Simulation summary

Compound & Symmetry & Functional & Result \\
\hline
Zr$_5$O$_2$N$_5$ & #12 & r²SCAN & elongation of the equilibrium shape 1.01; flatness of the equilibrium shape 1.23; share of the equilibrium shape on its main form of face 23 %; mean surface energy of the equilibrium shape 1.58 J/m²; formation energy of a 5 nm particle -2.116 eV per atom; sphericity of the equilibrium shape 0.91 \\
Mn3Al4 & Immm & r²SCAN & density 4.49 g/cm³; energy above competing phases 121 meV/atom; cohesive energy 3.62 eV/atom; states at Fermi level 0.53 per eV per atom \\